Computed values

compound  system  method  remark  result
the reaction HCOOH* → HCOO* + H* on Mo(110) precovered with 1.1 PhMe per nm²  1.75 nm² cell  r2SCAN+rVV10//rev-vdW-DF2  the same calculation in rev-vdW-DF2 missed its lab check on clean surfaces' barriers  Ea from the adsorbed reactant 0.57 eV; reverse activation barrier from the separately adsorbed products 1.88 eV
H-transfer step from adsorbed NH2NH to the Rh(100) surface, NH2NH* → NHNH* + H*  -  r2SCAN+rVV10//rev-vdW-DF2  the same calculation in rev-vdW-DF2 missed its lab check  Ea from the adsorbed reactant 0.62 eV
reaction Co(iPr-amd)2* → Co(iPr-amd)* + iPr-amd* on Si-terminated CoSi2(111)  iPr-amd: N,N'-diisopropylacetamidinate  r2SCAN+rVV10//rev-vdW-DF2  the same calculation in rev-vdW-DF2 missed its lab check; may be bound too weakly, as this method favours another spin  Ea from the adsorbed reactant 0.44 eV; ETS relative to the gas-phase reactant -2.29 eV
AlH(CH3)2* dissociation to Al(CH3)2* and H* on the Al/Ni-terminated NiAl(110) surface at a preadsorbed CH2CHCH2 coverage of 3.2 nm⁻²  0.94 nm² cell  r2SCAN+rVV10//rev-vdW-DF2  the same calculation in rev-vdW-DF2 missed its lab check on clean surfaces' barriers  Ea from the adsorbed reactant 0.24 eV; ETS relative to the gas-phase reactant -1.84 eV; difference in gas-referenced transition-state energy between the covered and clean surfaces (covered − clean) 0.20 eV
the reaction HCOOH* → CHOH* + O* on Ru(0001) precovered with 0.6 cymene per nm²  1.59 nm² cell, cymene: p-cymene  rev-vdW-DF2  this method missed its lab check on clean surfaces' barriers  Ea from the adsorbed reactant 0.50 eV
bond-breaking step HCOOH* → HCO* + OH* on Ir(111) with a pre-adsorbed (EtCp) layer of 1.2 nm⁻²  1.61 nm² cell  optB88-vdW//rev-vdW-DF2  the same calculation in rev-vdW-DF2 missed its lab check on clean surfaces' barriers  Ea from the adsorbed reactant 0.28 eV; reverse activation barrier from the separately adsorbed products 0.26 eV
reaction NiCp2* → Ni(cyclo[CCHCHCHCH])(Cp)* + H* on Ni/Si-terminated NiSi(111) precovered with 5.2 Cl per nm²  1.54 nm² cell  r2SCAN+rVV10//rev-vdW-DF2  the same calculation in rev-vdW-DF2 missed its lab check on clean surfaces' barriers; the layer rearranges into a higher form than its reference, and a lower one may exist; the search may have missed a lower arrangement of the layer  Ea from the adsorbed reactant 1.15 eV; difference in gas-referenced transition-state energy between the covered and clean surfaces (covered − clean) 0.98 eV
reaction Me-amd* → CH3NC(CH3)NCH2* + H* on Al/Cu-terminated η2-CuAl(001) (axes b < c < a)  Me-amd: N,N'-dimethylacetamidinate  optB88-vdW//rev-vdW-DF2  the same calculation in rev-vdW-DF2 missed its lab check  Ea from the adsorbed reactant 1.75 eV